DFT results

Task: estimate the r²SCAN result for the barium uranium oxide BaU2O7 in I41/amd.
Answer: volume per atom 15 Å^3/atom